{"compound": "orthorhombic In6PSb5", "space_group": "C222", "system": "P = 2 GPa", "method": "r2SCANh", "atomic volume [Å³/atom]": 32}